Computed values

TaMo$_2$Si$_3$C$_6$ (space group P3m1) by DFT (PBEsol) -> DOS within ~0.4 eV of E$_F$ 0.415 states/eV per atom
Tl$_2$BiO$_5$ (space group C2/c), uniaxially strained by -0.75% along [100] by r2SCAN meta-GGA -> DOS within ~0.4 eV of E$_F$ 0.191 states/eV per atom, total energy per atom referenced to zero strain 0.144 meV/atom, uniaxial stress σ (positive in tension) -0.344 GPa
CuMoSe$_4$ (space group P$\bar{1}$) by BEEF-vdW -> DOS within ~0.4 eV of E$_F$ 0.567 states/eV per atom
TaSn2PtS8 (space group P2/m), -0.5% biaxial strain in the (001) plane by SCAN+rVV10 (remark: doubtful: the average over energy may be far from the value at the Fermi level itself, and can even change the other way) -> DOS within ~0.4 eV of E$_F$ 0.236 states/eV per atom
ordered VMoSe$_{0.5}$Te$_{3.5}$ (space group P3m1), at the lattice parameters of W$_2$Mo$_2$SeTe$_7$ by r2SCAN+rVV10 -> DOS within ~0.4 eV of E$_F$ 0.227 states/eV per atom, electron spin polarization in an energy window around E$_F$ -2.85 %, highest spin moment of any atom 1.171 Bohr magnetons
C$_4$N$_5$S$_3$ (space group P$\bar{1}$), uniaxially strained by -2% along [010] by HSE06+D3(BJ) -> DOS within ~0.4 eV of E$_F$ 0.154 states/eV per atom
KHf$_3$O$_2$ (space group Immm) by r2SCAN meta-GGA -> DOS within ~0.4 eV of E$_F$ 0.488 states/eV per atom
Sc$_3$TiN$_2$ (space group P6$_3$/mmc), at 6 gigapascals by HSE06 hybrid DFT -> DOS within ~0.4 eV of E$_F$ 0.317 states/eV per atom
LuCu6S8 (space group Fm-3m) by optB86b-vdW -> DOS within ~0.4 eV of E$_F$ 0.355 states/eV per atom
Pd2AuTl (space group Fm-3m) by DFT-LDA -> DOS within ~0.4 eV of E$_F$ 0.424 states/eV per atom
ordered Mg$_4$Ag$_3$Al$_{0.5}$In$_{0.5}$ (space group I4/mmm) by r2SCAN+SOC -> DOS within ~0.4 eV of E$_F$ 0.281 states/eV per atom
Sc$_2$Fe$_2$CSn$_2$ (space group C2/m), alternating spin-up and spin-down (010) planes by MVS -> DOS within ~0.4 eV of E$_F$ 0.614 states/eV per atom, highest spin moment of any atom 2.684 Bohr magnetons
TaPt$_3$Se$_8$ (space group C2/m), uniaxially strained by -1.6% along [001] by HSE03 -> DOS within ~0.4 eV of E$_F$ 0.217 states/eV per atom
MnIr$_4$CuAl$_2$ (space group P4/mmm), at the lattice parameters of MnIr$_4$CuGa$_2$ by DFT (PBEsol) -> DOS within ~0.4 eV of E$_F$ 0.619 states/eV per atom, highest spin moment of any atom 3.025 Bohr magnetons
Zr8Pt4Zn3Hg (space group Immm), +1.5% biaxial strain in the (001) plane by r2SCAN meta-GGA -> DOS within ~0.4 eV of E$_F$ 0.825 states/eV per atom, total energy per atom referenced to zero strain 3.628 meV/atom, mean in-plane stress σ$_∥$ (positive = tensile) 2.473 GPa
Mg$_4$Ag$_4$Bi$_3$Sb (space group I4mm) by HSE06 hybrid DFT -> DOS within ~0.4 eV of E$_F$ 0.152 states/eV per atom
Zr$_6$Co$_4$AgAu (space group I4/mmm), uniaxially strained by +0.5% along [001] by DFT (PBEsol) -> DOS within ~0.4 eV of E$_F$ 1.112 states/eV per atom, total energy per atom referenced to zero strain 0.079 meV/atom, uniaxial stress σ (positive in tension) 0.358 GPa
VWO$_5$ (space group C2/c) by v2-sregTM -> DOS within ~0.4 eV of E$_F$ 0.379 states/eV per atom
Ti7Mo6 (space group R-3m), -0.75% biaxial strain in the (0001) plane by r2SCAN meta-GGA -> DOS within ~0.4 eV of E$_F$ 0.985 states/eV per atom, total energy per atom referenced to zero strain 2.239 meV/atom, mean in-plane stress σ$_∥$ (positive = tensile) -2.494 GPa
V$_3$C (space group Pnma) by AM05 -> DOS within ~0.4 eV of E$_F$ 0.813 states/eV per atom
Y5Zn3 (space group P63/mcm) by DFT-LDA -> DOS within ~0.4 eV of E$_F$ 1.446 states/eV per atom
YTiAu$_6$ (space group P1), ordered, space group P1, 67% unlike pairs by WC -> DOS within ~0.4 eV of E$_F$ 0.526 states/eV per atom
ordered Hf$_{0.5}$Ti$_{1.5}$Sn (space group P$\bar{3}$m1), ordered, space group P$\bar{3}$m1, 43% unlike pairs by HLE17 -> DOS within ~0.4 eV of E$_F$ 0.947 states/eV per atom
Zr2Nb2Ta4SiGe3 (space group I4mm), +1.6% uniaxial strain along [001] by r2SCAN-L -> DOS within ~0.4 eV of E$_F$ 0.426 states/eV per atom
MnRu$_4$Pb$_3$ (space group I4/mmm) by r2SCAN meta-GGA -> DOS within ~0.4 eV of E$_F$ 0.612 states/eV per atom, Hill-averaged shear modulus G$_H$ 51.48 GPa, VRH Young's modulus 139.8 GPa, frequency of the highest optical mode at Γ in the computed cell 206.4 cm^-1, highest spin moment of any atom 4.054 Bohr magnetons, Poisson's ratio (Voigt–Reuss–Hill average) 0.358
TiMo$_3$Se$_6$Te$_2$ (space group Imm2) by r2SCAN+D3(BJ) -> DOS within ~0.4 eV of E$_F$ 0.449 states/eV per atom
Na4Co3IrTe8 (space group R-3m), on the lattice of Ag4Co3IrTe8 by DFT (PBEsol) -> DOS within ~0.4 eV of E$_F$ 0.359 states/eV per atom
Cu$_6$ZnO$_8$ (space group Fm$\bar{3}$m), -1.5% strain along the [111] axis, no transverse cell relaxation by DFT-LDA -> DOS within ~0.4 eV of E$_F$ 0.466 states/eV per atom
ordered TaPtSe$_{2.5}$Te$_{1.5}$ (space group P3m1) by r2SCAN+rVV10 -> DOS within ~0.4 eV of E$_F$ 0.398 states/eV per atom, Hill-averaged shear modulus G$_H$ 23.28 GPa, VRH Young's modulus 58.07 GPa, elastic stiffness c11 128.4 GPa, elastic stiffness c12 36.26 GPa, elastic stiffness c13 19.40 GPa
Nb3MoCu2Al6 (space group P3m1), +1.5% shear strain between [11-20] and [0001] by DFT (PBEsol) -> DOS within ~0.4 eV of E$_F$ 0.352 states/eV per atom, total energy per atom referenced to zero strain 1.144 meV/atom, shear stress 1.659 GPa
MgFe$_2$Pd$_9$ (space group I4/mmm), ordered, space group I4/mmm, 56% unlike pairs by DFT (PBEsol) -> DOS within ~0.4 eV of E$_F$ 0.878 states/eV per atom, electron spin polarization in an energy window around E$_F$ -22.05 %, highest spin moment of any atom 3.283 Bohr magnetons, relative energy vs. P4/mmm ordering 1.665 meV/atom
Zr$_2$IrCo (space group R$\bar{3}$m) by DFT (PBEsol) -> DOS within ~0.4 eV of E$_F$ 0.753 states/eV per atom, highest spin moment of any atom 1.127 Bohr magnetons